Calculated properties

crystal	space group	experiment	functional	remark	E_form [eV atom⁻¹]
calcite-type cadmium carbonate	-	formation enthalpy = -749.1 kJ/mol (otavite, 298.15 K)	r²SCAN	doubtful: it includes the strain energy of another functional's geometry	-1.51
Y3AgIr2	P-3m1	-	revTPSS	doubtful: it includes the strain energy of another functional's geometry	-0.62
Al3N2P	P3m1	-	PET-OMAD-S (machine-learned potential)	-	-0.90
rock salt cadmium sulphide	-	CdS (α, wurtzite, P63mc): formation enthalpy = -34.5 kcal/mol, or -0.748 eV/atom (298 K)	r2SCAN+D4	-	-0.77
YLi2B2C	I4/mmm	-	GGA-PBE	doubtful: it includes the strain energy of another functional's geometry	-0.20
chalcopyrite CuAlS2	I-42d	-	r2SCAN+D3(BJ)	doubtful: it includes the strain energy of another functional's geometry	-1.02
ZrTaGe2	P4/mmm	-	GGA-PBEsol	-	-0.37
ZrMoN2	P-6m2	-	SevenNet-l3i5 (machine-learned potential)	-	-0.97
TiTaCN	P4/mmm	-	DFT-LDA	-	-1.37
CaSi2Ge2	P-3m1	-	MACE-MPA-0 (machine-learned potential)	-	-0.09
D03 LaMg3	-	formation enthalpy = -0.14 eV/atom (298 K)	PET-OMat-S (machine-learned potential)	-	-0.13
TiSiC2	P3m1	-	PET-MAD-S 1.6 (machine-learned potential)	-	-0.28